Calculated properties

r2SCAN+rVV10 run on previously adsorbate-free (110) face of rutile-structure TiO2 loaded with 7.8 HCl per square nanometer, in-plane supercell area: 1.15 nm2 (remark: a rebuilt layer, which a real surface needn't reach; sensitive to the slab's thickness) finished: highest occupied level of the slab's upper half (relative to vacuum) = -8.25 eV, lowest unoccupied level of the slab's upper half (relative to vacuum) = -6.36 eV
r2SCAN+rVV10 run on bare HfO2(001) (monoclinic, rearranged, 2.8 HCl adsorbed per nm²), in-plane supercell area: 1.05 nm2 finished: highest occupied level of the slab's upper half (relative to vacuum) = -7.97 eV, lowest unoccupied level of the slab's upper half (relative to vacuum) = -3.22 eV
r2SCAN+rVV10 run on fluorine-terminated wurtzite ZnO(0001) with 5.6 F/nm² in bridging sites, after HF adsorption at 1.8 molecules/nm², in-plane supercell area: 1.08 nm2 (remark: a rebuilt layer, which a real surface needn't reach; the polar slab has an unscreened field) finished: highest occupied level of the slab's upper half (relative to vacuum) = -6.31 eV, lowest unoccupied level of the slab's upper half (relative to vacuum) = -4.68 eV
r2SCAN+rVV10 run on fluorinated monoclinic ZrO2(001) with a bridging F density of 7.5 nm⁻², after HF adsorption at 1.9 nm⁻², in-plane supercell area: 1.07 nm2 finished: highest occupied level of the slab's upper half (relative to vacuum) = -8.52 eV, lowest unoccupied level of the slab's upper half (relative to vacuum) = -4.02 eV
r2SCAN+rVV10 run on initially clean amorphous Al2O3 with 2.7 O atoms per nm² each replaced by 2 Cl, in-plane supercell area: 1.11 nm2 (remark: a rebuilt layer, which a real surface needn't reach; one patch of a glass that a learned potential made) finished: highest occupied level of the slab's upper half (relative to vacuum) = -7.89 eV, lowest unoccupied level of the slab's upper half (relative to vacuum) = -3.56 eV
HSE06//r2SCAN+rVV10 run on initially bare Si(100), with buckled dimers (p(2×2)), after adsorbing 1.7 Br per nm², 1.18 nm² cell (remark: r2SCAN+rVV10 missed its lab check on level shifts) finished: highest occupied level of the slab's upper half (relative to vacuum) = -5.75 eV, lowest unoccupied level of the slab's upper half (relative to vacuum) = -4.84 eV
r2SCAN+rVV10 run on surface obtained by adsorbing 5.1 HF per nm² on the bare (111) face of bixbyite-structured In2O3, in-plane supercell area: 1.78 nm2 (remark: a rebuilt layer, which a real surface needn't reach) finished: highest occupied level of the slab's upper half (relative to vacuum) = -7.03 eV, lowest unoccupied level of the slab's upper half (relative to vacuum) = -5.08 eV
r2SCAN+rVV10 run on β-Si3N4(0001) with 6.0 OH and 6.0 NH per nm², after replacing 0.7 OH per nm² by F, 1.50 nm² cell (remark: the starting surface has a lower form) finished: highest occupied level of the slab's upper half (relative to vacuum) = -6.75 eV, lowest unoccupied level of the slab's upper half (relative to vacuum) = -1.39 eV
r2SCAN+rVV10 run on initially bare MgO(100), after replacing 0.7 O per nm² by 2 F each, 1.41 nm² cell finished: highest occupied level of the slab's upper half (relative to vacuum) = -5.85 eV, lowest unoccupied level of the slab's upper half (relative to vacuum) = -1.72 eV
HSE06//r2SCAN+rVV10 run on pristine GaN(10-10) after adsorption of 3.0 HCl/nm², in-plane supercell area: 0.99 nm2 finished: highest occupied level of the slab's upper half (relative to vacuum) = -7.53 eV, lowest unoccupied level of the slab's upper half (relative to vacuum) = -3.75 eV
r2SCAN+rVV10 run on rearranged form of fluorinated β-Ga2O3(010), with terminal F and bridging F, after replacing 1.5 O per nm² by 2 F each, in-plane supercell area: 1.37 nm2 finished: highest occupied level of the slab's upper half (relative to vacuum) = -9.29 eV, lowest unoccupied level of the slab's upper half (relative to vacuum) = -5.87 eV
r2SCAN+rVV10 run on AlN(10-10), initially unterminated, after 2.2 N/nm² were exchanged for 3 Br each, in-plane supercell area: 0.93 nm2 finished: highest occupied level of the slab's upper half (relative to vacuum) = -6.70 eV, lowest unoccupied level of the slab's upper half (relative to vacuum) = -2.98 eV
r2SCAN+rVV10 run on initially bare InP(110), after adsorbing 8.2 H per nm², 1.47 nm² cell (remark: this method missed its lab check on level shifts) finished: highest occupied level of the slab's upper half (relative to vacuum) = -5.27 eV, lowest unoccupied level of the slab's upper half (relative to vacuum) = -3.59 eV
HSE06//r2SCAN+rVV10 run on rutile SnO2 with 2.3 substitutions per nm² (2 Cl for one O) on its originally clean (110) facet, in-plane supercell area: 1.29 nm2 (remark: sensitive to the slab's thickness) finished: highest occupied level of the slab's upper half (relative to vacuum) = -8.79 eV, lowest unoccupied level of the slab's upper half (relative to vacuum) = -5.79 eV
r2SCAN+rVV10 run on bare Si0.5Ge0.5(100), with buckled dimers (p(2×2)), in-plane supercell area: 1.23 nm2 (remark: one random arrangement of the alloy) finished: highest occupied level of the slab's upper half (relative to vacuum) = -5.28 eV, lowest unoccupied level of the slab's upper half (relative to vacuum) = -4.82 eV
r2SCAN+rVV10 run on 4H-SiC(0001), with one OH on each top Si atom, in-plane supercell area: 0.98 nm2 (remark: on the hexagonally stacked one of this polytype's two terraces) finished: highest occupied level of the slab's upper half (relative to vacuum) = -6.00 eV, lowest unoccupied level of the slab's upper half (relative to vacuum) = -2.99 eV
HSE06//r2SCAN+rVV10 run on a rearranged form of amorphous SiO2 with OH, after replacing 1.4 OH per nm² by Cl, 1.45 nm² cell (remark: one patch of a glass that a learned potential made) finished: highest occupied level of the slab's upper half (relative to vacuum) = -9.16 eV, lowest unoccupied level of the slab's upper half (relative to vacuum) = -1.66 eV